CuGe<sub>12</sub>Si<sub>16</sub>P<sub>3</sub> (P1) / r2SCAN / 3d orbital population per Cu atom (occupied states) 9.7 / centroid of the occupied Cu 3d PDOS (E<sub>VBM</sub> = 0) -3.16 eV / 4s orbital population per Ge atom (occupied states) 1.3 / centroid of the occupied Ge 4s PDOS (E<sub>VBM</sub> = 0) -9.57 eV / 4p orbital population per Ge atom (occupied states) 2.7 / centroid of the occupied Ge 4p PDOS (E<sub>VBM</sub> = 0) -4.06 eV
CuPt<sub>2</sub>Mn (I4/mmm) / r2SCAN / 3d orbital population per Mn atom (occupied states) 5.5 / mean energy of the filled manganese 3d states measured from the Fermi level -2.98 eV / 5d orbital population per Pt atom (occupied states) 9.1 / mean energy of the filled platinum 5d states measured from the Fermi level -3.35 eV / 3d orbital population per Cu atom (occupied states) 9.8 / mean energy of the filled copper 3d states measured from the Fermi level -2.41 eV
Sc3Au4Zn (P4/mmm) / r2SCAN / 3d orbital population per Sc atom (occupied states) 1.9 / mean energy of the filled scandium 3d states measured from the Fermi level -2.58 eV / 5d orbital population per Au atom (occupied states) 9.6 / mean energy of the filled gold 5d states measured from the Fermi level -5.20 eV / 3d orbital population per Zn atom (occupied states) 10 / mean energy of the filled zinc 3d states measured from the Fermi level -7.81 eV
AlInV<sub>4</sub>N<sub>2</sub> (P-6m2) / r2SCAN / 3p orbital population per Al atom (occupied states) 2.3 / mean energy of the filled aluminum 3p states measured from the Fermi level -3.51 eV / 2p orbital population per N atom (occupied states) 4.1 / mean energy of the filled nitrogen 2p states measured from the Fermi level -6.33 eV
Ta<sub>2</sub>AuSe<sub>6</sub> (C2/m) / r2SCAN+rVV10 / 5d orbital population per Au atom (occupied states) 9.3 / mean energy of the filled gold 5d states measured from the Fermi level -5.43 eV / 5d orbital population per Ta atom (occupied states) 3.8 / 4p orbital population per Se atom (occupied states) 4.3 / mean energy of the filled selenium 4p states measured from the Fermi level -3.62 eV
Tc<sub>2</sub>RbF<sub>11</sub> (Ibam) / r2SCAN / 4p orbital population per Rb atom (occupied states) 6.0 / centroid of the occupied Rb 4p PDOS (E<sub>VBM</sub> = 0) -8.48 eV / 4d orbital population per Tc atom (occupied states) 4.2 / centroid of the occupied Tc 4d PDOS (E<sub>VBM</sub> = 0) -4.53 eV / 2p orbital population per F atom (occupied states) 5.5 / centroid of the occupied F 2p PDOS (E<sub>VBM</sub> = 0) -4.03 eV
Sn<sub>9</sub>In<sub>2</sub>Ba (R-3m) / r2SCAN / 5s orbital population per Sn atom (occupied states) 1.6 / mean energy of the filled tin 5s states measured from the Fermi level -6.77 eV / 5p orbital population per Sn atom (occupied states) 2.5 / mean energy of the filled tin 5p states measured from the Fermi level -3.17 eV
C<sub>11</sub>H<sub>10</sub>ClNO<sub>2</sub>S (P-1) / r2SCAN+rVV10 / 2p orbital population per N atom (occupied states) 3.5 / centroid of the occupied N 2p PDOS (E<sub>VBM</sub> = 0) -2.72 eV / 3p orbital population per S atom (occupied states) 3.9 / centroid of the occupied S 3p PDOS (E<sub>VBM</sub> = 0) -2.85 eV / 3p orbital population per Cl atom (occupied states) 5.2 / centroid of the occupied Cl 3p PDOS (E<sub>VBM</sub> = 0) -2.20 eV
ScNi2IrB (P4/mmm) / r2SCAN / 3d orbital population per Sc atom (occupied states) 1.8 / mean energy of the filled scandium 3d states measured from the Fermi level -3.16 eV / 3d orbital population per Ni atom (occupied states) 8.8 / mean energy of the filled nickel 3d states measured from the Fermi level -2.41 eV / 5d orbital population per Ir atom (occupied states) 8.0 / mean energy of the filled iridium 5d states measured from the Fermi level -3.82 eV
MnAgCl<sub>3</sub> (R-3) / r2SCAN+U / 4d orbital population per Ag atom (occupied states) 9.9 / centroid of the occupied Ag 4d PDOS (E<sub>VBM</sub> = 0) -1.61 eV / 3d orbital population per Mn atom (occupied states) 5.2 / centroid of the occupied Mn 3d PDOS (E<sub>VBM</sub> = 0) -3.06 eV / 3p orbital population per Cl atom (occupied states) 5.6 / centroid of the occupied Cl 3p PDOS (E<sub>VBM</sub> = 0) -2.80 eV
Co<sub>8</sub>W (I4/mmm) / r2SCAN / 5d orbital population per W atom (occupied states) 5.2 / mean energy of the filled tungsten 5d states measured from the Fermi level -3.68 eV / 3d orbital population per Co atom (occupied states) 7.8 / mean energy of the filled cobalt 3d states measured from the Fermi level -2.90 eV
CoFe<sub>14</sub>Ge (Cmmm) / r2SCAN / 3d orbital population per Fe atom (occupied states) 6.8 / mean energy of the filled iron 3d states measured from the Fermi level -2.47 eV / 3d orbital population per Co atom (occupied states) 7.7 / mean energy of the filled cobalt 3d states measured from the Fermi level -2.86 eV / 4s orbital population per Ge atom (occupied states) 1.5 / mean energy of the filled germanium 4s states measured from the Fermi level -10.05 eV
Sn<sub>4</sub>Cu<sub>2</sub>EuSr (Amm2) / r2SCAN / 5s orbital population per Sn atom (occupied states) 1.5 / mean energy of the filled tin 5s states measured from the Fermi level -7.54 eV / 5p orbital population per Sn atom (occupied states) 3.0 / mean energy of the filled tin 5p states measured from the Fermi level -2.76 eV
CdHg<sub>2</sub>MgTe<sub>4</sub> (I-42m) / r2SCAN+rVV10 / 5d orbital population per Hg atom (occupied states) 10 / centroid of the occupied Hg 5d PDOS (E<sub>VBM</sub> = 0) -6.67 eV / 4d orbital population per Cd atom (occupied states) 10 / centroid of the occupied Cd 4d PDOS (E<sub>VBM</sub> = 0) -8.36 eV / 5s orbital population per Te atom (occupied states) 1.9 / centroid of the occupied Te 5s PDOS (E<sub>VBM</sub> = 0) -10.93 eV
Ga<sub>4</sub>Co<sub>2</sub>Y<sub>3</sub> (C2/m) / r2SCAN / 4p orbital population per Ga atom (occupied states) 2.4 / mean energy of the filled gallium 4p states measured from the Fermi level -2.22 eV
CH<sub>3</sub>KN<sub>2</sub>O (Pbca) / r2SCAN+rVV10 / 2p orbital population per N atom (occupied states) 4.2 / centroid of the occupied N 2p PDOS (E<sub>VBM</sub> = 0) -3.69 eV / 1s orbital population per H atom (occupied states) 0.5 / centroid of the occupied H 1s PDOS (E<sub>VBM</sub> = 0) -7.22 eV
Ca5SiO4(AsO4)2 (P212121) / r2SCAN / 2p orbital population per O atom (occupied states) 5.2 / centroid of the occupied O 2p PDOS (E<sub>VBM</sub> = 0) -2.13 eV
Co<sub>2</sub>PS<sub>3</sub> (P2<sub>1</sub>) / r2SCAN / 3d orbital population per Co atom (occupied states) 7.8 / mean energy of the filled cobalt 3d states measured from the Fermi level -2.53 eV / 3p orbital population per P atom (occupied states) 3.4 / mean energy of the filled phosphorus 3p states measured from the Fermi level -4.58 eV / 3p orbital population per S atom (occupied states) 4.3 / mean energy of the filled sulfur 3p states measured from the Fermi level -5.47 eV
NiScSb<sub>2</sub> (P4/nmm) / r2SCAN / 3d orbital population per Sc atom (occupied states) 1.9 / mean energy of the filled scandium 3d states measured from the Fermi level -2.22 eV / 3d orbital population per Ni atom (occupied states) 9.0 / mean energy of the filled nickel 3d states measured from the Fermi level -1.93 eV / 5s orbital population per Sb atom (occupied states) 1.7 / mean energy of the filled antimony 5s states measured from the Fermi level -9.82 eV
La<sub>8</sub>P<sub>3</sub>Se<sub>5</sub> (R-3m) / r2SCAN+rVV10 / 5d orbital population per La atom (occupied states) 2.0 / 4f orbital population per La atom (occupied states) 0.2 / mean energy of the filled lanthanum 4f states measured from the Fermi level -2.42 eV / 3p orbital population per P atom (occupied states) 3.7 / mean energy of the filled phosphorus 3p states measured from the Fermi level -2.70 eV / 4p orbital population per Se atom (occupied states) 4.5
PuLiKS<sub>3</sub> (Cmcm) / r2SCAN / 3p orbital population per K atom (occupied states) 6.0 / centroid of the occupied K 3p PDOS (E<sub>VBM</sub> = 0) -13.25 eV / 6d orbital population per Pu atom (occupied states) 2.4 / 5f orbital population per Pu atom (occupied states) 5.0 / centroid of the occupied Pu 5f PDOS (E<sub>VBM</sub> = 0) -1.38 eV / 3p orbital population per S atom (occupied states) 4.7
FeCr<sub>8</sub>V<sub>2</sub> (C2/m) / r2SCAN / 3d orbital population per V atom (occupied states) 3.9 / mean energy of the filled vanadium 3d states measured from the Fermi level -1.54 eV / 3d orbital population per Cr atom (occupied states) 5.1 / mean energy of the filled chromium 3d states measured from the Fermi level -2.30 eV / 3d orbital population per Fe atom (occupied states) 6.6 / mean energy of the filled iron 3d states measured from the Fermi level -3.71 eV
Zr<sub>2</sub>PdCuF<sub>11</sub> (C2/m) / r2SCAN / 3d orbital population per Cu atom (occupied states) 9.7 / mean energy of the filled copper 3d states measured from the Fermi level -1.15 eV / 4d orbital population per Pd atom (occupied states) 8.4 / mean energy of the filled palladium 4d states measured from the Fermi level -2.96 eV / 4d orbital population per Zr atom (occupied states) 1.5 / mean energy of the filled zirconium 4d states measured from the Fermi level -7.33 eV
Be<sub>2</sub>Pr<sub>2</sub>GeO<sub>7</sub> (P-42<sub>1</sub>m) / r2SCAN / 2p orbital population per O atom (occupied states) 5.0 / centroid of the occupied O 2p PDOS (E<sub>VBM</sub> = 0) -2.08 eV
SrCu2Zn2 (C2/c) / r2SCAN / 3d orbital population per Cu atom (occupied states) 9.8 / mean energy of the filled copper 3d states measured from the Fermi level -3.21 eV / 3d orbital population per Zn atom (occupied states) 10 / mean energy of the filled zinc 3d states measured from the Fermi level -7.35 eV
Cs3BaPb2F9 (P-3m1) / r2SCAN / 5p orbital population per Cs atom (occupied states) 5.9 / centroid of the occupied Cs 5p PDOS (E<sub>VBM</sub> = 0) -7.69 eV / 5p orbital population per Ba atom (occupied states) 5.9 / centroid of the occupied Ba 5p PDOS (E<sub>VBM</sub> = 0) -10.77 eV / 6s orbital population per Pb atom (occupied states) 1.9 / centroid of the occupied Pb 6s PDOS (E<sub>VBM</sub> = 0) -5.09 eV
BaKPS<sub>4</sub> (Pnma) / r2SCAN+rVV10 / 3p orbital population per K atom (occupied states) 6.0 / centroid of the occupied K 3p PDOS (E<sub>VBM</sub> = 0) -13.31 eV / 5p orbital population per Ba atom (occupied states) 6.0 / centroid of the occupied Ba 5p PDOS (E<sub>VBM</sub> = 0) -11.90 eV / 3p orbital population per P atom (occupied states) 2.8 / 3p orbital population per S atom (occupied states) 4.9
CaRh3GaGe (P-6m2) / r2SCAN / 4d orbital population per Rh atom (occupied states) 8.5 / mean energy of the filled rhodium 4d states measured from the Fermi level -2.31 eV / 4s orbital population per Ga atom (occupied states) 1.2 / mean energy of the filled gallium 4s states measured from the Fermi level -6.99 eV / 4p orbital population per Ga atom (occupied states) 2.2 / mean energy of the filled gallium 4p states measured from the Fermi level -3.21 eV
6H-perovskite Ir<sub>2</sub>YBa<sub>3</sub>O<sub>9</sub> / r2SCAN / 2p orbital population per O atom (occupied states) 5.0 / mean energy of the filled oxygen 2p states measured from the Fermi level -3.56 eV
SnZnPr (P6<sub>3</sub>/mmc) / r2SCAN / 5d orbital population per Pr atom (occupied states) 2.4 / mean energy of the filled praseodymium 5d states measured from the Fermi level -2.18 eV / 3d orbital population per Zn atom (occupied states) 9.9 / mean energy of the filled zinc 3d states measured from the Fermi level -7.66 eV / 5s orbital population per Sn atom (occupied states) 1.4 / mean energy of the filled tin 5s states measured from the Fermi level -7.74 eV
AuHgTlS<sub>2</sub> (P2/c) / r2SCAN+rVV10 / 6s orbital population per Tl atom (occupied states) 1.9 / centroid of the occupied Tl 6s PDOS (E<sub>VBM</sub> = 0) -4.93 eV / 6p orbital population per Tl atom (occupied states) 1.0 / 5d orbital population per Hg atom (occupied states) 9.9 / centroid of the occupied Hg 5d PDOS (E<sub>VBM</sub> = 0) -7.03 eV / 5d orbital population per Au atom (occupied states) 9.5
LaPTe (Pnma) / r2SCAN+rVV10 / 5s orbital population per Te atom (occupied states) 1.7 / centroid of the occupied Te 5s PDOS (E<sub>VBM</sub> = 0) -10.26 eV / 5p orbital population per Te atom (occupied states) 4.5 / centroid of the occupied Te 5p PDOS (E<sub>VBM</sub> = 0) -1.91 eV